Simulation summary

wurtzite GaN, complex of substitutional Si on the Ga site and a Ga vacancy (SiGa–VGa), charge -1, spin 1/2, about C1 symmetry, nucleus: N with 4 Ga at 1.95 to 1.96 Å, 2.97 Å from the atom with the most spin by HSE06 => smallest-magnitude principal value of the ¹⁴N hyperfine tensor 3.08 MHz, intermediate-magnitude principal value of the ¹⁴N hyperfine tensor 3.09 MHz, largest-magnitude principal value of the ¹⁴N hyperfine tensor 9.19 MHz, core polarisation term of the ¹⁴N isotropic HFCC -1.90 MHz
surface reaction CH3CHC(O)CCHC_ads → CH2CHC(O)CCHC_ads + H_ads on single-crystal Mo(110) by harmonic transition-state theory on optB88-vdW//rev-vdW-DF2 (remark: the same calculation in rev-vdW-DF2 missed its lab check on barriers) => log10 of the rate constant of the forward reaction in s⁻¹ at 200 °C 9.4, log10 of the rate constant of the forward reaction in s⁻¹ at 300 °C 10.0, log10 of the rate constant of the forward reaction in s⁻¹ at 400 °C 10.4, log10(k_rev/s⁻¹) at 300 °C, per site at unit coverages 5.3
pristine Ir(111) surface, etch step HF(g) → F (on 1 Ir) + H (on 1 Ir) (HF breaking its H-F bond), 1.02 nm² supercell by transition-state theory on r2SCAN+rVV10 (remark: not checked against measurements) => log10 of the reaction rate per free site (s⁻¹) from the gas at 1 Torr and 25 °C -0.2, log10 of the reaction rate per free site (s⁻¹) from the gas at 1 Torr and 250 °C 1.1, log10 of the reaction rate per free site (s⁻¹) from the gas at 1 Torr and 600 °C 2.0, log10 k_ads→TS (s⁻¹) at 25 °C, adsorbed state as reactant 4.5, log10 k_ads→TS (s⁻¹) at 250 °C, adsorbed state as reactant 7.2
reactant complex of the gas-phase reaction CoCp(CO) + SiF(OH)(OSiH3)2 → CoH(OSiF(OSiH3)2)Cp(CO), triplet; second reactant: a molecular model of a silanol beside a fluoride; surface modeled: silica by r2SCAN-D4//ωB97X-D3(BJ) (remark: not checked against measurements) => H − H(separated reactants) at 298 K -42.3 kJ mol⁻¹
alpha-Al2O3 (R-3c), substitutional Cr on the Al site (CrAl), q = 0, S = 3/2, approximately C3 symmetry by r2SCAN on HSE06 geometries => total spin-up minus spin-down population of the Al atoms 0.03 electrons, total spin-up minus spin-down population of the Cr atoms 2.78 electrons, total spin-up minus spin-down population of the O atoms 0.19 electrons
amorphous TiO2 with 4.1 OH per 100 Å² of surface, reaction [C6H6N]* + MoO2Cl2 → Cl* + [C6H6N]MoO2Cl at a full inhibitor layer of aniline (bound by aniline + OH* → C6H6N* + H2O; 2.7 per nm²), less one molecule per cell,, cell footprint 1.46 nm², gas pressure set to 10 Pa by transition-state theory on HSE06-D3(BJ)//r2SCAN+rVV10 (remark: not checked against measurements; a higher saddle may lie on the way; an unconfirmed saddle; one patch of a glass that a learned potential made; with estimated vibrations) => Arrhenius activation energy of the reaction from the adsorbed state at 400 °C 0.60 eV, lg(k/s⁻¹) for the reaction starting from the adsorbed state, 400 °C 8.7, log10 of the back-reaction rate constant in s⁻¹ at 400 °C 9.6, log10 of the reactive sticking coefficient at 400 °C 0.0
WN (Pm-3m), substitutional Cu on the W site (CuW), element-rich limits at μi = μi(pure element) or where a vacancy formation energy reaches zero, other compounds neglected by PBEsol on r2SCAN geometries (remark: not checked against measurements) => Cu impurity formation energy in the W-rich limit, referenced to bulk Cu 3.21 eV, Cu impurity formation energy in the N-rich limit, referenced to bulk Cu 2.12 eV
near-interface dangling-bond defect on a Si atom bonded to three other Si atoms, in Al2O3/SiO2 on (001) silicon, 0.5 Å deep in Si, interface 1, top SiO2/Si(001) interface by HISS (remark: one site in one model; the same calculation in HSE06 failed its lab check) => Fermi energy relative to the Si VBM at which charge states 0 and -1 are equally stable 1.14 eV
monoclinic Ga2O3, oxygen divacancy (VO–VO), 3-fold Ga-coordinated O site (mean distance 1.91 Å) and 3-fold Ga-coordinated O site (mean distance 1.87 Å), total magnetic moment 1 μB for q = +1 and 0 μB for q = 0, metastable configuration for q = 0 by HSE06 (remark: one charge is never the lowest (negative U); the host also self-traps holes; such barriers missed their lab check, and real ones can be far lower) => nonradiative hole capture barrier in the Marcus approximation, charge state 0 before capture 1.01 eV
O_i defect in amorphous In-Ga-Zn oxide, cation ratio In:Ga:Zn = 2:1:2, at a site where it rests at charge 0 as a peroxide ion, with O bonded to Ga at 2.12 Å, In at 2.23 Å, and O bonded to Ga at 1.94 Å, Zn at 1.97 Å, Fermi level at the conduction band minimum, against ½O2 by DD-PBE0 (remark: a learned potential made the glass; not checked against measurements, and a related check on crystals missed; one site in one model) => defect formation energy, q = 0 1.05 eV, defect formation energy, q = -2 -1.03 eV
the gas-phase ligand exchange MoOCl3 + SiH2I2 → MoOCl2I + SiH2ClI by ωB97X-D3(BJ) => length of the newly formed Mo–I bond in the first product 2.56 Å, BO_Mayer(Mo–I) of the new bond in product 1 1.21, first product's Hirshfeld charge on molybdenum 0.69 e, interatomic distance R(Si-Cl) of the newly created bond in the second product 2.04 Å, Mayer bond order of the new Si-Cl bond in the second product 1.18, Hirshfeld atomic charge of Si in the second reaction product 0.30 e
gaseous CrO2Br, name: bromodioxochromium by B2GP-PLYP-D3(BJ)//ωB97X-D3(BJ) (remark: not checked against measurements) => E(neutral) − E(anion) at the anion's equilibrium geometry 2.89 eV
gas-phase ion-pair formation e⁻ + InMe(acac) → In(acac)⁺ + CH3⁻ + e⁻, acac: acetylacetonato by B2GP-PLYP-D3(BJ)//ωB97X-D3(BJ) (remark: not checked against measurements) => thermochemical threshold at 0 K 8.52 eV
gaseous SiMe3(OAc), name: (acetato)trimethylsilane by PBE0-D3(BJ)//ωB97X-D3(BJ) (remark: not checked against measurements; the ion is at best metastable) => adiabatic electron affinity -0.88 eV, E(neutral) − E(anion) at the anion's equilibrium geometry 1.29 eV
non-crystalline In-Zn oxide of metal composition In:Zn = 5:1, O atom (bonded to 3 In and 1 Zn at 2.08 to 2.37 Å), no defects, quench #1 by HSE06 on r2SCAN geometries (remark: such values missed their lab check; a learned potential made the glass) => ¹⁷O quadrupole coupling C_Q (eQV_zz/h) 1.27 MHz
DEA reaction of an isolated Pt(CO) molecule yielding Pt⁻ and neutral CO by B2GP-PLYP-D3(BJ)//ωB97X-D3(BJ) (remark: not checked against measurements; includes a large, rough spin-orbit shift) => thermochemical threshold at 0 K 1.07 eV
ordered Hf0.5Zr0.5O2 (Pc), complex of an interstitial H atom and an O interstitial (H_i–O_i), polar orthorhombic phase, Hf and Zr in alternate (001) planes, charge +1, on the O site with 2 Zr at 2.04 to 2.16 Å and 1 Hf at 2.13 Å, atom: O with 1 O at 1.45 Å, 2 Hf at 2.10 to 2.74 Å and 2 Zr at 2.18 to 2.75 Å, bonded to the defect's own O by r2SCAN => net Bader charge on O in the ground state -0.69 e, O Bader charge variation ΔQ with respect to the perfect lattice 0.63 e
yttrium and tantalum co-doped tetragonal-phase HfO2 (P42/nmc), at 3.12% and 3.12% of cation sites, respectively, fully relaxed, single Hf30YTaO64 SQS by r2SCAN+rVV10 (remark: the cell is held, and may deform if free) => effective polar vibrational mode frequency 147 1/cm
O_i in a-InGaZnO4, at a site where it rests at charge 0 as a peroxide ion, with O bonded to In at 2.24 Å, In at 2.25 Å, In at 2.30 Å, and O bonded to Ga at 2.09 Å, Ga at 2.32 Å by HISS (remark: a learned potential made the glass; not checked against measurements, and a related check on crystals missed; one site in one model) => E_CBM - E(0/2−) 1.55 eV, E(0/2−) - E_VBM 1.70 eV
MnP-type MoAs, r²SCAN meta-GGA geometry, axes labelled c, a, b from longest to shortest by PBEsol => ρλ along the a axis at constant λ 14.5 ×10⁻¹⁶ Ω m², b-axis ρ₀λ figure of merit in the constant-mean-free-path approximation 16.8 ×10⁻¹⁶ Ω m², ρ₀λ product along c (constant mean free path approximation) 26.1 ×10⁻¹⁶ Ω m², resistivity-mean free path product ρλ in the constant-λ approximation (from the orientationally averaged conductivity) 18.0 ×10⁻¹⁶ Ω m²
MnP-type NiSi(010) with a thin melt-quenched Ru overlayer, areal atomic density of layer 30 nm⁻², 2 samples averaged, 114 Å² periodic surface cell by r2SCAN + Boltzmann transport (remark: this method missed its lab check on pure metals; a learned potential made the layer; so thin a layer can crystallize, which makes the result depend on the cell) => diffusivity of surface scattering, 1 - p (0 if perfectly specular) 0.833, Δρ·d per surface, thick-film limit, averaged over current directions 18.06 μΩ cm nm, excess resistivity × film thickness per surface, thick-film limit, for current flow along [100] 13.87 μΩ cm nm, excess resistivity × film thickness per surface, thick-film limit, for current flow along [001] 22.24 μΩ cm nm
Br atom loss from gaseous MoBr2(CO)2 to form MoBr(CO)2 by r2SCAN-D4//ωB97X-D3(BJ) (remark: not checked against measurements; a ground state's spin is unsure) => bond strength (BDE, 0 K) 3.66 eV
CuAu-ordered GaAlAs2 (P-4m2), Zr on Ga's site, an ordered alloy, with the pure elements as reservoirs by r2SCAN with HSE06 band edges (remark: not checked against measurements) => formation energy with the Fermi level at midgap 0.43 eV, preferred defect charge q with the electron chemical potential at mid-gap 1 e
breaking of the Si-Ge bond in a cluster model of SiGe, SiH2F-GeH3, on reaction with HF2⁻ in the aqueous phase, explicit solvation by 3 further H2O, 1 mol dm⁻³ etchant, by an associative mechanism by LC-ωPBE-D3(BJ)/SMD//B3LYP-D4 (remark: this method missed its lab check) => Gibbs energy change ΔG for forming the prereaction complex from the separated reactants at 25 °C 25.9 kJ mol⁻¹, free-energy difference at 25 °C (first intermediate, an adduct, minus separated reactants) 13.5 kJ mol⁻¹, ΔG‡(TS2) with respect to the separated reactants for Si–Ge bond scission at 25 °C 67.6 kJ mol⁻¹, Gibbs free energy of the second intermediate (bond cleaved, new group on the central atom) relative to the separated reactants at 25 °C 64.0 kJ mol⁻¹, ΔG‡ of TS3 for Si–F formation with H transfer at 25 °C, measured from the separated reactants 68.0 kJ mol⁻¹, free energy of the third intermediate, with the bond cleaved and a new group attached to the centre, with respect to the isolated reactants at 25 °C 47.8 kJ mol⁻¹